DFT results

According to r2SCAN, HgO₃Te (P1̄) has a formation energy per atom of -0.82 eV atom⁻¹. Measurements on HgO3Te (phase not stated) find a formation enthalpy of -441.62 kJ/mol, or -0.91542 eV/atom.
At the r2SCAN level, rutile F₂Mg (P4₂/mnm) shows a formation energy per atom of -3.83 eV atom⁻¹. In the lab, F2Mg (P42/mnm) shows a formation enthalpy of -3.883 eV/atom (298 K, fluorine bomb calorimetry).
According to r2SCAN+rVV10, Bi₂O₁₆SrW₄ (C2/c) has a formation energy per atom of -2.28 eV atom⁻¹.
At the r2SCAN level, SmCuP2 (I4/mmm) shows a formation energy per atom of -0.97 eV atom⁻¹.